Simulation summary

ordered In0.8Ga0.2N (I-4m2) was studied in PET-OMAD-S+D3(BJ) (machine-learned potential), where its Voigt–Reuss–Hill shear modulus equals 55.39 GPa, its aggregate Young's modulus Y (VRH) equals 147.4 GPa, its elastic stiffness constant C11 equals 238.3 GPa, its elastic stiffness constant C12 equals 70.97 GPa, its elastic stiffness constant C13 equals 124.6 GPa and its elastic stiffness constant C33 equals 190.6 GPa.

Ti4CoAu (P4/mmm) was studied in EAM (force field) (remark: doubtful: it relaxed to a cell whose proportions differ from the given one's by over 8%), where its Voigt–Reuss–Hill shear modulus equals 32.66 GPa, its aggregate Young's modulus Y (VRH) equals 89.61 GPa, its elastic stiffness constant C11 equals 154.4 GPa, its elastic stiffness constant C12 equals 78.31 GPa, its elastic stiffness constant C13 equals 113.0 GPa and its elastic stiffness constant C33 equals 138.3 GPa.